Simulation summary

DFT-LDA predicts that PbTi₃ [Cmcm, #63] has a mean atomic volume of 17.3 Å³/atom. r2SCAN meta-GGA gives Hg₂MgTe₆Zn₃ [P3m1, #156] a mean atomic volume of 31.7 Å³/atom.